1. RhLi3O4 (I4/mmm, no. 139): AM05 (remark: doubtful: it includes the strain energy of another functional's geometry) formation energy -1.18 eV/atom
2. Ti3Co3RhAl (C2221): PET-OMat-S (machine-learned potential) formation energy -0.57 eV/atom
3. Co3PtCu2 (Amm2): LDA (remark: doubtful: it includes the strain energy of another functional's geometry) formation energy 0.08 eV/atom
4. Sn2SO5 (P-421c, no. 114): LAK (remark: doubtful: it includes the strain energy of another functional's geometry) formation energy -1.58 eV/atom
5. Sn2TaZrTe8 (P2/m, no. 10): r2SCAN+rVV10 (remark: doubtful: it includes the strain energy of another functional's geometry) formation energy -0.42 eV/atom
6. K8NaLi3Sb4 (Imm2): r2SCAN formation energy -0.59 eV/atom
7. FeCrNb4B4 (P4/m, no. 83): PET-OMat-S (machine-learned potential) formation energy -0.60 eV/atom
8. BaTeSe2 (P4mm, no. 99): LDA formation energy -1.07 eV/atom
9. UPd5Al2 (I4/mmm): HSE06 (remark: doubtful: it includes the strain energy of another functional's geometry) formation energy -1.05 eV/atom
10. Al2CdGeO6 (P-3m1, no. 164): rev-vdW-DF2 formation energy -2.19 eV/atom
11. TiN (P-6m2, no. 187): MS2 (remark: doubtful: it includes the strain energy of another functional's geometry) formation energy -1.51 eV/atom [measured: TiN (cubic, Fm-3m): formation enthalpy = -338.1 kJ/mol, or -1.752 eV/atom (298 K)]
12. Al3CoNi (P3m1): PET-OMat-S (machine-learned potential) formation energy -0.53 eV/atom
13. UAg2Si2 (P4/nmm): PBEsol formation energy 0.09 eV/atom
14. Ni5PtCoFe3 (Pm, no. 6): PET-OMat-S (machine-learned potential) formation energy -0.06 eV/atom
15. Ru2As3P (Pm): r2SCAN formation energy -0.51 eV/atom
16. SnMg2S2Te (I4/mmm, no. 139): HSE06 (remark: doubtful: it includes the strain energy of another functional's geometry) formation energy -0.84 eV/atom